Simulation summary

crystal  case  functional  remark  result
3C-silicon carbide  substitutional scandium impurity at the silicon site, net spin 0 μB at charge +1 and 1 μB at charge 0  HISS  the spin is unsure; may be a broken-symmetry spin state; such barriers missed their lab check, and real ones can be far lower  classical capture barrier from the configuration-coordinate curves (hole capture at charge 0) 0.03 eV; Marcus capture barrier (hole capture at charge 0) 0.03 eV
Ga atom inserted into amorphous Ta40W35Si25  relaxed from the largest voids, mean over sites  r²SCAN  this method missed its lab check; a learned potential made the glass; other atoms move most in some hops; some hops don't start from their lowest state; the glass settled further at some sites; single hops understate the barrier to diffusion  barrier of the easiest single hop 1.22 eV
the gas-phase protolysis Ta(CH3)2Cl2I + HI → Ta(CH3)Cl2I2 + CH4  -  transition-state theory with Eckart tunneling on r2SCAN-D4//ωB97X-D3(BJ)  the same calculation in ωB97M-V missed its lab check on rates  log10 of the rate constant in cm³ molecule⁻¹ s⁻¹ (100 °C, high-pressure limit) -18.7; log10 of the rate constant in cm³ molecule⁻¹ s⁻¹ (200 °C, high-pressure limit) -17.7; log10 of the rate constant in cm³ molecule⁻¹ s⁻¹ (300 °C, high-pressure limit) -17.1; log10 of the rate constant in cm³ molecule⁻¹ s⁻¹ (400 °C, high-pressure limit) -16.6
Ge(100)(2×1)-Br, one Br atop each dimer atom  etch step (*Ge)2GeBr2 + Br(g) → (*Ge)GeBr3 + *Ge• (Br• breaking the Ge-Ge back bond; once the site has reacted with 1 Br2), 1.28 nm² cell  rev-vdW-DF2//r2SCAN+rVV10  r2SCAN+rVV10 missed its lab check on barriers; includes the strain of a crowded layer; its electronic state is in doubt; one ligand starts as a bridge to another atom; other bonds change too; semilocal DFT tends to lower or remove radicals' barriers; without the halogen atom's spin-orbit coupling  transition-state energy (relative to the separated reactants) -0.36 eV
Si dangling bond with N_3 back-bonding and an added O, near the Si3N4/Al0.25Ga0.75N interface on the polar faces  1.0 Å into the amorphous Si3N4 from interface 2, the N face, (000-1), of Al0.25Ga0.75N against Si3N4  HSE  one site in one model; a metastable level; a lower structure may be missing; the passivant also bonds to other atoms; its rebonding leaves an atom further out short of a bond; this method missed its lab check  transition level above valence band of Al0.25Ga0.75N (+1/0) 3.08 eV
hydroxylated monoclinic HfO2(-111), with 2.3 terminal OH and 2.3 bridging OH per nm²  reaction O-SiH2(NHtBu)* + H2O → O-SiH2(OH)* + tBuNH2 (co-reactant's ligand exchange; following O-H* + SiH2(NHtBu)2 → O-SiH2(NHtBu)* + tBuNH2; the grafted Si is bonded to two O of the surface), 1.31 nm² cell  r2SCAN+rVV10  not checked against measurements; other bonds change too  reaction energy (from the separated reactants to the separated products) -0.23 eV; reaction energy (from the separated reactants to the adsorbed products, before desorption) -1.10 eV; desorption energy of the gaseous product 0.87 eV
β-gallium(III) oxide  indium–fluorine defect pair (In_Ga–F_O), charge +1, on the Ga site with 6 O at 1.94 to 2.07 Å and the O site with 3 Ga at 1.84 to 1.94 Å  r²SCAN  -  Bader charge of O (mean over 2 atoms 3.1 Å from the defect's centre) -1.29 e; Bader charge of O (one atom 3.2 Å from the defect's centre) -1.30 e; Bader charge of O (one atom 3.3 Å from the defect's centre) -1.31 e; Bader charge of O (one atom 3.7 Å from the defect's centre) -1.28 e; Bader charge of O (mean over 2 atoms 3.8 Å from the defect's centre) -1.29 e; Bader charge of O (one atom 3.9 Å from the defect's centre) -1.30 e
non-crystalline In-Zn oxide of metal composition In:Zn = 2:1  O atom (neighbours In at 2.10 Å (which has 5 O), In at 2.15 Å (3 O), In at 2.20 Å (6 O); 3.15 Å from the defect) at an O vacancy (charge 0; the missing O was bonded to 3 In; nearest metals In at 1.6 Å, In at 2.0 Å, In at 2.4 Å, Zn at 3.1 Å and In at 3.5 Å)  LAK with a full core hole on r2SCAN geometries  such values missed their lab check; a learned potential made the glass  shift of the onset of the O K-edge absorption (relative to the same atom without the defect) -0.21 eV; shift of the centroid of the O K-edge absorption (relative to the same atom without the defect) -0.21 eV
hydroxylated C-type (bixbyite) In2O3(111) with 3.4 bridging OH per square nanometre  etch step HBr(g) → Br (held as an anion, near the surface but with no covalent bond to it) + H (on 1 O) (HBr splitting its H-Br bond, starting over In and O), 1.78 nm² cell  RPBE//r2SCAN+rVV10  not checked against measurements  reaction energy (from the separated reactants to the product) -1.21 eV; energy of the same dissociation (from the separated reactants to its lowest product found, which may be bonded otherwise than in the equation) -1.28 eV
alpha-cristobalite SiO2 (101) surface carrying 4.9 × 10¹⁴ single silanols/cm²  band of the Si-O stretch of OH bonded to Si (2 modes per cell) at the reacting site before the step Hf-O-H* + SiCl4 → Hf-O-SiCl3* + HCl (earlier: HfCl4 binds at O-H and loses Cl as HCl, then H2O replaces the grafted group's Cl with OH, releasing HCl (three times)), 1.6 nm² cell  r2SCAN+rVV10  such values missed their lab check in r2SCAN+rVV10  harmonic wavenumber of the band's lowest mode 934 cm-1; harmonic wavenumber of the band's highest mode 960 cm-1
non-crystalline In-Ga oxide of metal composition In:Ga = 1:5  Ga atom (neighbours O at 1.89, 1.90 and 1.92 Å; H at 1.54 Å; nearest metal Ga at 3.10 Å; 1.54 Å from the defect) at interstitial H (charge -1; as H on metal; nearest metals Ga at 1.5 Å, In at 2.5 Å, Ga at 2.8 Å, Ga at 2.9 Å and Ga at 3.2 Å)  r²SCAN  not checked against measurements; a learned potential made the glass; usually not the lowest form at this charge; without the cell's charged background, about 0.2 eV higher per unit of positive charge; with the core hole its sign may differ  initial-state Ga 1s binding-energy shift (relative to its element's mean in the defect-free film) 0.03 eV; initial-state Ga 1s binding-energy shift (relative to the same atom without the defect) -0.07 eV
amorphous In-Ga oxide (In:Ga = 1:2)  O atom (bonded to 1 In and 2 Ga; 2.66 Å from the defect) at an O vacancy holding one H (charge +1; as H on metal; the missing O was bonded to 3 Ga; nearest metals Ga at 1.6 Å, Ga at 2.8 Å, Ga at 2.9 Å, In at 3.1 Å and Ga at 3.5 Å)  r²SCAN  such values missed their lab check; a learned potential made the glass  quadrupole coupling C_Q of ¹⁷O 5.06 MHz; field-gradient asymmetry η 0.75